Calculated properties

Formula	Case	Theory	Remark	Result
SiCN cluster model Si(CH2SiH3)(OH)2-NHSiH3 in the intermediate state of its Si–N bond-breaking reaction with H2PO4⁻ in water	3 further explicit waters, etchant at 1 mol/L, associative path; at this point: adduct	B3LYP-D4/C-PCM	-	Si–N distance to the leaving group 2.114 Å
thermal ALD of CuAl2 on Al/Cu-terminated θ-CuAl2(101) from [Cu(iPr-amd)]2, then Al(CH3)3, then H2	doses: 10 Pa for 2 s then 100 Pa for 10 s then 100 Pa for 10 s, with 5 s purges, iPr-amd: N,N'-diisopropylacetamidinate	a mean-field microkinetic model on optB88-vdW//rev-vdW-DF2 (worse than guessing on published processes)	this model missed its lab check; growth from the precursor alone may be false; the precursor already loosens a ligand as it lands; the model has no sink for the precursor's carbon, so any that stays limits growth; saturation is unsure, as dense layers rebuild the surface; no growth of CuAl2, with solid C favoured; that may be false, as this functional puts deposition too far uphill	net Al loading per cycle at T = 100 °C 0.00 atoms/nm²; net Cu loading per cycle at T = 100 °C 0.045 atoms/nm²; net Al loading per cycle at T = 200 °C 0.00 atoms/nm²; net Cu loading per cycle at T = 200 °C 0.077 atoms/nm²
2H-MoSe2:O (P63/mmc, [O] = 3.2×10²⁰ cm⁻³, 1% of Se sites)	neutral dopants periodically arranged in the layered bulk, cell fixed to the undoped r2SCAN+rVV10 one, spin-orbit interaction omitted	LAK on r2SCAN+rVV10 geometries	not checked against measurements	electron–dopant coupling strength (RMS matrix element × cell volume, Δk = 0.76 Å⁻¹, 0.00 eV from the CB edge) 18 eV Å³
amorphous indium gallium oxide with an atomic In:Ga ratio of 1:2	O atom (of those within 4 Å) whose 1s level changes most at an O vacancy holding one H (charge +1)	r2SCAN	such values missed their lab check; a learned potential made the glass; some sites aren't minima in HSE06; some sites include a lasting rearrangement of the glass	average absolute ¹⁷O quadrupole coupling constant C_Q for the 3 sites where O is bonded to 2 In and 2 Ga 2.38 MHz; average absolute ¹⁷O quadrupole coupling constant C_Q for the 11 sites where O is bonded to 1 In and 2 Ga 5.13 MHz
sublimation Li2(C10H18N3)2(s) → Li2(C10H18N3)2(g) (C10H18N3 has SMILES CN(C)Cc1ccc(CN(C)C)[n-]1)	molecular solid crystallizing in P21/c, primitive cell containing 4 formula units	PBE0-D4//rev-vdW-DF2	the same calculation in rev-vdW-DF2 missed its lab check on differences between like compounds	ΔE_sub (static, no vibrations) 115.7 kJ/mol; Δ_subH at 298 K (approximated by static Δ_subE − 2RT) 110.7 kJ/mol; D4 dispersion correction to the static sublimation energy 123.9 kJ/mol
V_O + 2 F near the m-HfO2(001)/a-SiO2 interface	2.0 Å from interface 1 on the amorphous SiO2 side	HSE06	one site in one model; a nearby site is lower; a lower state of another sort isn't counted; not checked against measurements	total binding energy with respect to 2 isolated F atoms (positive = stable), with the charge state held at 0 11.78 eV; binding energy (positive if bound) relative to 2 free F atoms (Fermi level at the CBM of monoclinic HfO2) 11.78 eV
amorphous mixed oxide of indium, gallium and zinc in the atomic proportions 3:1:1	In atom (bonded to 5 O; to 6 O without the defect; 2.82 Å from the defect) at interstitial H (charge -1; as H on metal; nearest metals In at 1.8 Å, In at 2.2 Å, In at 2.8 Å, Ga at 3.6 Å and In at 3.6 Å)	HSE06 on r2SCAN geometries	such values missed their lab check, which had only other elements; a learned potential made the glass; the structure isn't a minimum in HSE06; usually not the lowest form at this charge; includes a lasting rearrangement of the glass	¹¹⁵In nuclear quadrupole coupling constant (C_Q) 355 MHz
amorphous SiO2 with 4.1 OH per nm²	C atom (bonded to 3 H and C; one of 4 alike) of intact adsorbed Hf(OEt)4, coverage 0.34 per nm²	HSE06 ΔSCF on r2SCAN+rVV10 geometries	its lab check passed, but had no case like this; one small patch, and a learned potential made the glass; the surface is metastable, as it has a lower form; at best metastable, as a reacted form is lower	C 1s core ionization energy (relative to the vacuum level of the surface with no adsorbate, calibrated using one experimental peak) 290.02 eV
a-InGaZnO4 with 6.9 surface OH sites per nm²	gain peak (mostly the symmetric C-H stretch of CH3 bonded to Al) in the infrared difference spectrum (after less before, reacting groups only, field normal to the surface, 20 cm-1 line width) of the step O-H* + AlMe3 → O-AlMe2* + CH4, simulation cell of 1.2 nm²	r2SCAN+rVV10	not checked against measurements; one small patch, and a learned potential made the glass; the product may have lower forms	ΔIIR gained per cell (equal-height single line) 5.5 km/mol
reaction Sc(acac)3* → Sc(acac)2* + acac* on Al/Sc-terminated Al3Sc(111) precovered with 10.3 Sc per nm²	2.03 nm² cell, acac: acetylacetonate	RPBE//rev-vdW-DF2	the saddle has no imaginary mode on a rigid slab; it binds differently on the clean surface	change in transition-state energy from the clean surface, with both energies relative to the gas -6.75 eV
amorphous In-Ga-Zn oxide (In:Ga:Zn = 2:1:3)	Zn atom (bonded to 4 O at 1.86 to 2.09 Å), defect-free, quenched sample 3	LAK on r2SCAN geometries	such values missed their lab check; a learned potential made the glass	nuclear quadrupole coupling constant C_Q of ⁶⁷Zn -27.8 MHz
amorphous mixed oxide of indium, gallium and zinc in the atomic proportions 2:3:1	O atom (bonded to 2 In and 1 Ga; 2.82 Å from the defect) at an O vacancy (charge 0; the missing O was bonded to 1 In and 2 Ga; nearest metals Ga at 1.6 Å, In at 1.7 Å, Ga at 2.2 Å, Zn at 2.9 Å and In at 3.1 Å)	r2SCAN	such values missed their lab check; a learned potential made the glass	C_Q(¹⁷O) 5.90 MHz; asymmetry parameter η of the electric field gradient tensor 0.51